A Ga atom (bonded to 4 O; 2.63 Å from the defect) at interstitial H (charge +1; as a hydroxyl; nearest metals Ga at 2.4 Å, Ga at 2.5 Å, Ga at 2.5 Å, Ga at 2.6 Å and Ga at 3.0 Å) in Ga2O3 in the amorphous phase was studied in r2SCAN (remark: such values missed their lab check; a learned potential made the glass), where its ⁷¹Ga NMR quadrupolar coupling parameter C_Q equals -12.2 MHz and its EFG asymmetry parameter η equals 0.57.
Within HSE06 on r2SCAN geometries, a Ga atom (bonded to 4 O; 3.23 Å from the defect) at an O vacancy holding one H (charge -1; as H on metal; the missing O was bonded to 3 Ga; nearest metals Ga at 1.6 Å, Ga at 1.7 Å, Ga at 2.2 Å, Ga at 3.2 Å and Ga at 3.3 Å) in amorphous Ga-Zn oxide (Ga:Zn = 5:1) (remark: such values missed their lab check; a learned potential made the glass; metals trap two of the electrons; the sign means little, as η is near 1) is found to have a ⁷¹Ga NMR quadrupolar coupling parameter C_Q of -21.7 MHz.
Within HSE06 on r2SCAN geometries, a Ga atom (bonded to 4 O; 2.25 Å from the defect) at interstitial H (charge +1; as a hydroxyl; nearest metals Ga at 2.3 Å, Ga at 2.5 Å, Ga at 2.5 Å, Ga at 2.7 Å and Ga at 3.2 Å) in amorphous In-Ga oxide (In:Ga = 1:5) (remark: such values missed their lab check; a learned potential made the glass) is found to have a ⁷¹Ga NMR quadrupolar coupling parameter C_Q of -23.9 MHz.